Simulation summary

crystal & space group & method & volume [Å³ per atom] \\
\hline
HfNi4Ga & #65 & r2SCAN & 13 \\
PtRh & #166 & r²SCAN+SOC & 15 \\
Ag2ZnSiSe4 & #82 & r2SCAN & 24 \\
Ta3Tl & #123 & r²SCAN+rVV10+SOC & 19 \\